crystal, method, remark, result
Rh(111) [Fm-3m]/Sc5Si3(0001) [P63/mcm] junction, r²SCAN+rVV10, -, work of separation 4.31 J/m²; shortest distance across 2.29 Å; contact potential 1.05 eV
Fd-3m HfW2(110) on C2/c Nb2O5(100), r²SCAN+rVV10, -, shortest distance across 2.05 Å; interface dipole -0.72 eV
Fm-3m Pt(100) on P4mm BaTiO3(100), r²SCAN+rVV10, this method failed a lab check: work of separation, work of separation 2.09 J/m²
GeO2(10-10) [P3121]/Pt(111) [Fm-3m] junction, r²SCAN+rVV10, an idealized interface; this method failed its lab check, inverse interface capacitance with relaxed ions -1.1 m²/F; added equivalent oxide thickness with relaxed ions -0.4 Å